DFT results

| Compound | Symmetry | Case | Functional | Theoretical VBM–CBM gap [eV] | experimental value |
|---|---|---|---|---|---|
| V5Ga2C3 | R-3m | - | DFT-PBEsol | 0.00 | - |
| Mg2ZrPbO6 | R3 | +3% biaxial strain in the (0001) plane, other dimensions held | RS-DDH | 3.96 | - |
| VRhPd6 | P4/mmm | - | PBEsol+DMFT | 0.00 | - |
| Ti2Cu3Ni | Cmmm | - | PBEsol+DMFT | 0.00 | - |
| ordered Si0.5Ge0.5 | I-4 | - | vdW-DF | 0.76 | Si0.5Ge0.5 (alloy, amorphous): optical gap = 1.43 eV (film, hydrogenated a-Si,Ge:H, about 50 at.% Ge, magnetron sputtered, Tauc plot) |
| Ti5Cu3Ru2 | P3m1 | on the lattice of Ti5Cu3Al2 | DFT-HSE06 | 0.00 | - |
| Ti3Te2Se | C2/m | - | DFT (LDA) | 0.00 | - |
| Ga5As2Sb3 | R3m | +1.5% biaxial strain in the (0001) plane, other dimensions held | vdW-DF | 0.00 | - |
| Cu2SiSe4 | I-42m | +1.6% biaxial strain in the (110) plane | DFT-HSE06 | 0.00 | - |
| AgTlMnTe2 | F222 | at 0.5 GPa | DFT-HSE06 | 1.48 | - |
| Sc2S3 | Fddd | +1.6% uniaxial strain along [001], other dimensions held | LC-ωPBE | 6.75 | unstrained Sc2S3 (Fddd): band gap = 2.8 eV |
| C5H5Cl3Ti | P21/m | at 1 GPa | DD-RSH-CAM | 5.44 | - |
| Pd5TlSb | P4/mmm | - | DFT (LDA) | 0.00 | - |
| Cd3PbS3Se | P4/mmm | on the lattice of Cd3HgS3Se | DFT-HSE06 | 0.00 | - |
| Co3Ni | R-3m | +3% biaxial strain in the (0001) plane, other dimensions held | OFR2 | 0.00 | - |
| USbBi | P4/nmm | +1.2% biaxial strain in the (001) plane | DFT-HSE06 | 0.00 | - |